{"compound": "BaZn2AsSb", "space_group": "P4/nmm", "system": "(100) surface, 7.3 Å film", "method": "mBEEF", "calculated bandgap [eV]": 0.0}